compound  symmetry  case  theory  calculated lowest direct bandgap [eV]  orientationally averaged effective hole mass (harmonic average) [mₑ]  strain energy [meV atom⁻¹]  uniaxial normal stress (compression negative) [GPa]
BiTaLi₆O₈  Fmm2, no. 42  -2% axial strain in the [010] direction  DFT-HSE06  3.939  2.107  1.852  -3.081